| Compound | Symmetry | System | Theory | Remark | Effective mass of electrons [m_0] | experimental value |
|---|---|---|---|---|---|---|
| aluminium nitride | P6_3/mmc, hexagonal | [11-20] axis strained uniaxially by +1.5% | PBE | doubtful | 0.43 | - |
| Hf2Si2SO7 | Cm, monoclinic | - | r2SCAN | - | 1.59 | - |
| ordered W0.75Mo0.25S0.5Se1.5 | P3m1, trigonal | under uniaxial strain of +2.4% in the [11-20] direction, other dimensions fixed | rev-vdW-DF2 | doubtful | 0.48 | - |
| PbTi2SnO6 | P4mm, tetragonal | - | LAK | doubtful | 1.19 | - |
| HfZrO3Se | Pmm2, orthorhombic | - | vdW-DF-C09 | - | 0.48 | - |
| MgCd2Zn3Se6 | P31m, trigonal | [1-100] axis strained uniaxially by +1.2% | LDA | - | 0.09 | - |
| ordered Sn0.25Si0.75S2 | C2, monoclinic | sheared by +1.8% between the [010] and [001] axes | r2SCAN | - | 0.65 | - |
| Li8Se3O | Pm-3m | - | r2SCAN | - | 0.43 | - |
| ordered GeS0.5Se1.5 | C2, monoclinic | (001) in-plane biaxial strain of +1.2% | PBEsol | - | 0.56 | - |
| WMoSe2Te2 | P-6m2 | +2.25% uniaxial strain along [1-100] | revPBE | - | 0.49 | - |
| HfZr2GeO8 | P2/m, monoclinic | - | RPBE | - | 0.65 | - |
| In2PCl | P-6m2, hexagonal | - | rev-vdW-DF2 | doubtful | 0.63 | - |
| SnSiGeO6 | P1 | - | PBE | - | 0.50 | - |
| t-tellurium | - | (0001) in-plane biaxial strain of +1%, no out-of-plane cell relaxation | PBE | doubtful: the gap is so narrow that the bands may be inverted | 0.06 | unstrained Te (P3121): electron mass = 0.08 m_e |
| CsAgH4SO5 | Cm, monoclinic | - | PBEsol+D3(BJ) | - | 1.03 | - |
| InGaO3 | Cm, monoclinic | [001] axis strained uniaxially by +2% | PBEsol | - | 0.18 | - |